C on N's site next to a vacancy of B in BN (F-43m) (charge -1, spin 1/2, about Cs symmetry, nucleus: B with 4 N at 1.52 to 1.59 Å, 1.52 Å from the atom with the most spin, mean of 2 alike, the lower in isotropic coupling's size of 2 such) was studied in HSE06 hybrid DFT (remark: in a test radical the isotropic part was over 25% off the all-electron value), where its isotropic ¹¹B hyperfine coupling constant equals -11.1 MHz and its axial part b of the boron-11 hyperfine tensor (where A∥ = a + 2b) equals 2.54 MHz.